Simulation summary

Calculations on La2HCl3 in C2/m, no. 12 with r²SCAN+rVV10 yield an electrons per atom (filled shells, La 5d) of 1.8, a band centre from the valence band top (filled shells, La 5d) of -3.61 eV, an electrons per atom (filled shells, La 4f) of 0.2, a band centre from the valence band top (filled shells, La 4f) of -3.00 eV, an electrons per atom (filled shells, H 1s) of 1.1 and a band centre from the valence band top (filled shells, H 1s) of -4.79 eV.
Calculations on SrCa2P in R-3m, no. 166 with r²SCAN+rVV10 yield a volume of 40 Å³ per atom.
With DFT (r2SCAN), we obtain for Cu2HfSeS2 in C2/m a mean Bader basin volume (Cu) of 13.6 Å³, a mean Bader basin volume (Hf) of 12.6 Å³, a mean Bader basin volume (Se) of 29.2 Å³ and a mean Bader basin volume (S) of 23.7 Å³.
With DFT (r2SCAN), we obtain for CuNiSnS4 in Imma, no. 74 a mean Bader charge (Cu) of 0.62 e, a mean Bader charge (Ni) of 0.83 e, a mean Bader charge (Sn) of 1.69 e and a mean Bader charge (S) of -0.78 e.
With DFT (r2SCAN), we obtain for PtZn2Ga in C2/m, no. 12 a resistivity times mean free path along worst axis of 22.5 ×10⁻¹⁶ Ω m².
Calculations on La4Cu4O4SeS3 in P4mm, no. 99 with DFT (r2SCAN) yield a mean Bader charge (La) of 2.04 e, a mean Bader charge (Cu) of 0.41 e, a mean Bader charge (O) of -1.34 e, a mean Bader charge (Se) of -1.08 e and a mean Bader charge (S) of -1.13 e.
Calculations on Sr4Sn3VO12 in Fmmm with r²SCAN+U yield a sizes of spin moments (with spin-orbit coupling, V) of 0.82 μB and a net spin moment (with spin-orbit coupling) of 1.00 μB per formula unit.
Calculations on RbAgCoBr5 in C2/c, no. 15 with r²SCAN+U+rVV10 yield an energy above hull of 59 meV/atom and a density of 4.32 g/cm³.